DFT results

Crystal & System & Functional & Remark & Result \\
\hline
Si-I & defect pair of a substitutional Bi dopant and a Cl interstitial, total spin moment of 0 μB in the +2 charge state and 1 μB in the +1 charge state & hybrid DFT (HSE06) & one charge is never the lowest (negative U); the pair isn't bound at some charges & transition level above valence band (+2/+1) 0.69 eV; transition level below conduction band (+2/+1) 0.45 eV \\
amorphous Ga2O3 & Ga atom (bonded to 5 O; 3.63 Å from the defect) at an O vacancy (charge +2; the missing O was bonded to 3 Ga; nearest metals Ga at 2.1 Å, Ga at 2.2 Å, Ga at 3.0 Å, Ga at 3.1 Å and Ga at 3.3 Å) & LAK on r²SCAN geometries & such values missed their lab check; a learned potential made the glass; the sign means little, as η is near 1 & quadrupole coupling C_Q of ⁷¹Ga 17.3 MHz \\
4H-SiC & Re at the Si position, 4H polytype, charge +1, spin 1, on the quasi-cubic site of Si, about C3v symmetry, nucleus: Si with 4 C at 1.87 to 1.91 Å, 3.09 Å from the atom with the most spin, mean of 3 alike & PBEsol on HSE06 geometries & the isotropic part lacks core polarization & isotropic ²⁹Si hyperfine coupling a -30.6 MHz; axial ²⁹Si hyperfine coupling b (A∥ = a + 2b) -2.29 MHz \\
wurtzite ZnS with Mg on 4.17% of the cation sites & stress-free, one quasi-random Zn46Mg2S48 cell, single domain & hybrid DFT (HSE06) & not checked against measurements & elastic constant C11 121 GPa; elastic constant C12 56 GPa; elastic constant C13 43 GPa; elastic constant C33 140 GPa; elastic constant C44 28 GPa \\